{"compound": "reactant complex (RC) of the protolysis NbI₅(g) + N₂H₄(g) → Nb(NH₂NH)I₄(g) + HI(g)", "system": "S = 0", "method": "ωB97X-D3(BJ)", "length of the Nb–I bond that is cleaved in the reaction [angstrom]": 2.70, "Mayer bond index of the Nb-I bond that the reaction cleaves": 1.11, "length of the H–N bond that is cleaved in the reaction [angstrom]": 1.01, "Mayer bond index of the H-N bond that the reaction cleaves": 0.91, "r(Nb–N) for the bond made in the reaction [angstrom]": 2.24, "MBO of the Nb–N bond that forms in the reaction": 1.01}
{"compound": "the gas-phase reaction HfCl2(OH)2 → HfCl2(OH) + OH", "method": "CCSD(T)//PBE0-D3(BJ)", "remark": "not checked against measurements", "bond dissociation enthalpy at 298 K [kJ mol⁻¹]": 556.7}
{"compound": "elementary step COH* → OH* + C* on the Si-terminated (111) surface of C54-TiSi₂", "method": "harmonic transition-state theory on RPBE//rev-vdW-DF2", "remark": "the surface itself rearranges", "log10 of the reverse rate constant in s⁻¹ at 300 °C, per site at unit coverages": -2.2}
{"compound": "β-Si3N4", "space_group": "P63/m", "system": "P on N's site, charge +1, spin 1/2, on the N site with 3 Si at a mean 1.73 Å, about C3h symmetry, nucleus: P with 3 Si at 2.12 to 2.13 Å, part of the defect and with the most spin", "method": "r2SCAN on HSE06 geometries", "remark": "this charge is never the stable one", "spin density integrated over the atom's Voronoi cell [electrons]": 0.629}
{"compound": "the reaction CH4* → CH3* + H* on Al-terminated Al3Ti(110)", "method": "harmonic transition-state theory on rev-vdW-DF2", "remark": "this method missed its lab check on barriers", "log10 of the forward rate coefficient in s⁻¹ at 200 °C": -5.2, "log10 of the forward rate coefficient in s⁻¹ at 300 °C": -2.4, "log10 of the forward rate coefficient in s⁻¹ at 400 °C": -0.4, "log10 of the reverse rate constant in s⁻¹ at 300 °C, per site at unit coverages": 2.8, "log10 of the reactive sticking probability at 300 °C": -14.0}
{"compound": "methylated a-SiO₂ representing SiOCH, with surface densities of 2.8 nm⁻² for Si-CH₃ and 1.4 nm⁻² for OH", "system": "reaction O-H* + AlEt3 → O-AlEt2* + C2H6 (AlEt3 = triethylaluminium) at a full inhibitor layer of (dimethylamino)trimethylsilane (bound by SiMe3(NMe2) + H* → SiC3H9* + C2H7N; 0.7 per nm²), at a gas pressure of 10 Pa, in a 1.45 nm² simulation cell", "method": "transition-state theory on ωB97M-V//r2SCAN+rVV10", "remark": "not checked against measurements; one patch of a glass that a learned potential made; the slab may have a lower form; with estimated vibrations", "E_a(from adsorbed state, 250 °C) in the Arrhenius rate law [eV]": 1.43, "log k (base 10, k in s⁻¹) for the surface reaction from the adsorbed state at 250 °C": -0.7, "lg(k_rev/s⁻¹), T = 250 °C": -10.0, "E_A (Arrhenius) for volatile product desorption at 250 °C [eV]": 0.25, "log10 of the rate coefficient for desorption of the gaseous product in s⁻¹ at 250 °C": 12.5, "log10 of the reactive sticking probability at 250 °C": -11.9}
{"compound": "Si", "system": "substitutional Ce atom (Ce_Si), Δμ_i = 0 for all elements, relative to the elemental phases", "method": "HSE06", "remark": "not converged with the cell's size; a hybrid suits this metal reservoir poorly; not checked against measurements", "E_form (E_F at midgap) [eV]": 1.80, "thermodynamically stable charge state at E_F = E_VBM + E_g/2 [e]": 1, "ΔE_f(q = +1) with the Fermi energy at the VBM [eV]": 1.23, "ΔE_f(q = 0) with the Fermi energy at the VBM [eV]": 1.85}
{"compound": "amorphous In-Ga-Zn oxide (In:Ga:Zn = 2:1:3)", "system": "O atom (neighbours Zn at 1.99 Å (which has 4 O), Zn at 2.01 Å (4 O), In at 2.13 Å (6 O), In at 2.24 Å (5 O); 3.48 Å from the defect) at an O vacancy holding one H (charge 0; as H on metal; the missing O was bonded to 2 In, 1 Ga and 1 Zn; nearest metals In at 1.7 Å, In at 1.8 Å, Ga at 2.5 Å, Zn at 2.6 Å and Zn at 3.2 Å)", "method": "HSE06 on r2SCAN geometries", "remark": "not checked against measurements; a learned potential made the glass; this form is never the stable one in HSE06", "¹⁷O isotropic hfcc [MHz]": -26.6, "¹⁷O hyperfine coupling A_xx (smallest-magnitude principal value) [MHz]": -17.4, "oxygen-17 principal hyperfine parameter A of intermediate magnitude [MHz]": -17.5, "principal ¹⁷O hyperfine coupling constant of largest magnitude [MHz]": -44.8}
{"compound": "free-standing ZrO₂ slab (parent phase: tetragonal P42/nmc, orientation: (101), cation layers: 3)", "system": "lattice allowed to relax in the film plane, areas evaluated as cut, nothing adsorbed, axes of the 3.6 × 3.6 × 5.2 Å cell", "method": "r2SCAN+rVV10", "remark": "not checked against measurements; the film left that phase as it relaxed, and what it became depends on the search", "slab energy in excess of the bulk crystal divided by the total area of both surfaces [J/m2]": 1.207, "energy measured from that of the bulk P21/c monoclinic structure [meV per cation]": 631.9, "absolute difference in E_vac between the top and bottom surfaces [eV]": 0.00}
{"compound": "sublimation Ga2(C7H17N2O)2(Me)4(s) → Ga2(C7H17N2O)2(Me)4(g) (C7H17N2O has SMILES CN(C)CC([O-])CN(C)C)", "system": "molecular crystal, space group P-1, 1 formula unit per primitive cell, hypothetical packing copied from the In analogue, an ordered model of a disordered crystal", "method": "PBE0-D4//rev-vdW-DF2", "remark": "the same calculation in rev-vdW-DF2 missed its lab check on differences between like compounds", "static sublimation energy without vibrational contributions [kJ mol⁻¹]": 117.4, "molar enthalpy of sublimation at T = 298 K, taken as the electronic sublimation energy minus 2RT [kJ mol⁻¹]": 112.5, "D4 dispersion contribution to the static sublimation energy [kJ mol⁻¹]": 140.6}
{"compound": "gaseous CoHCl3", "method": "ωB97M-V//ωB97X-D3(BJ)", "remark": "spin-contaminated; a species has a lower, rearranged form", "2S + 1 of the lowest-energy spin state": 2}
{"compound": "the aqueous conversion of [B(HO2)(OH)3]⁻ (tetrahedral, singlet, ligand bound by 1 O, protonated at O) to [BO(HO2)(OH)]⁻ (trigonal planar, singlet, ligand bound by 1 O, protonated at O)", "system": "balanced by liquid water; ligand, in any protonation state: peroxide", "method": "PBE0-D3(BJ)/SMD//B3LYP-D4 with no outer waters", "remark": "not checked against measurements", "standard Gibbs energy change at 25 °C [kJ mol⁻¹]": 15.6}
{"compound": "melt-quenched amorphous InGaZnO₄ (quench rate 270 K/ps)", "system": "Ga atom (with a share of the trapped electrons; neighbours O at 1.87, 1.89 and 1.96 Å; nearest metal In at 2.71 Å; 1.67 Å from the defect) at an O vacancy (charge 0; the missing O was bonded to 1 In and 2 Ga; nearest metals Ga at 1.7 Å, In at 2.0 Å, Ga at 2.1 Å, Ga at 3.0 Å and Zn at 3.3 Å)", "method": "LAK on r2SCAN geometries", "remark": "such values missed their lab check; a learned potential made the glass", "⁷¹Ga quadrupole coupling constant (C_Q) [MHz]": 19.2, "asymmetry η_Q of the quadrupole coupling tensor": 0.63}
{"compound": "Ru(0001)-(2×2) with 0.25 ML of O in hcp sites", "system": "O atom (bonded to C, and to Ru of the surface) of intact adsorbed HCOOH, adsorbate coverage of 0.99 per nm²", "method": "r2SCAN ΔSCF on r2SCAN+rVV10 geometries", "O 1s binding energy (referenced to the Fermi level, calibrated to one measured line) [eV]": 532.23}
{"compound": "NaTl-type InLi", "system": "geometry optimized at the r²SCAN level", "method": "PBEsol + Boltzmann transport with a constant mean free path", "remark": "not checked against measurements; the lattice has imaginary phonons at 295 K in one or more functionals", "relative resistivity change in a transverse magnetic field (orbital effect, averaged over three axes, B times mean free path of 100 T nm) [%]": 4.2, "relative resistivity change in a transverse magnetic field (orbital effect, averaged over three axes, B times mean free path of 1000 T nm) [%]": 130, "longitudinal orbital magnetoresistance Δρ/ρ at Bℓ = 100 T nm, averaged over three axes [%]": 2.8, "longitudinal orbital magnetoresistance Δρ/ρ at Bℓ = 1000 T nm, averaged over three axes [%]": 60}
{"compound": "gas-phase dissociative electron attachment e⁻ + WCp → W⁻ + Cp", "method": "r2SCAN-D4//ωB97X-D3(BJ)", "remark": "not checked against measurements; a ground state's spin is unsure; a structure keeps a stray imaginary mode", "reaction threshold energy from thermochemistry at 0 K [eV]": 2.48}